Computed values

Calculations on Sn on Mg's site in MgAl2O4 spinel [Fd-3m] with HSE yield a Sn–O nearest-neighbour bond length for charge +2 of 1.92 angstrom, a displacement of Sn from the lattice site in charge state +2 of 0.00 angstrom, a Sn–O nearest-neighbour bond length for charge +1 of 2.03 angstrom and a displacement of Sn from the lattice site in charge state +1 of 0.00 angstrom.